Computed values

monoclinic SnGe5 (P21/m), (010) surface plane, 4.1 Å thick hydrogen-passivated film by vdW-DF2 (remark: doubtful: it includes the strain energy of another functional's geometry) -> surface energy relative to the bulk and H2 molecules 0.427 J/m²
orthorhombic SnSi2Ge3 (Cmc21), (010) surface plane, 10.5 Å thick hydrogen-passivated film by WC (remark: doubtful: it includes the strain energy of another functional's geometry) -> surface energy relative to the bulk and H2 molecules 0.240 J/m²
4H-germanium, (10-11) surface plane, 7.6 Å thick hydrogen-passivated film by PET-MAD-S 1.6 (machine-learned potential) -> surface energy relative to the bulk and H2 molecules 0.483 J/m²
SnGe (P63/mmc), (0001) surface, 14.1 Å film, hydrogen-capped by optB88-vdW (remark: doubtful: it includes the strain energy of another functional's geometry) -> surface energy relative to the bulk and H2 molecules 0.535 J/m²
cubic SiSn (I213), (001) surface plane, 3.6 Å thick hydrogen-passivated film by HSE06 (remark: doubtful: it includes the strain energy of another functional's geometry) -> surface energy relative to the bulk and H2 molecules 0.017 J/m²
tetragonal SnGe2 (I-4m2), (100) surface plane, 8.4 Å thick hydrogen-passivated film by PBEsol -> surface energy relative to the bulk and H2 molecules 0.377 J/m²
orthorhombic SnGe3 (Cmcm), (001) surface plane, 4.2 Å thick hydrogen-passivated film by r2SCAN -> surface energy relative to the bulk and H2 molecules 0.342 J/m²